First-principles data

Q: What does HSE give for the Ge$_{\mathrm{Al}}$-Li$_{\mathrm{Al}}$ associate in wurtzite AlN (space group P6$_3$mc, No. 186) (charge 0, spin 1/2, about Cs symmetry, nucleus: Al with 4 N at 1.89 to 1.90 Å, 2.82 Å from the atom with the most spin) (remark: the isotropic part lacks core polarization)?
A: The aluminum-27 A-tensor principal value closest to zero is 5.91 MHz, the ²⁷Al principal hyperfine constant A$_{ii}$ (middle in magnitude) is 5.91 MHz and the aluminum-27 A-tensor principal value with the largest magnitude is 7.07 MHz.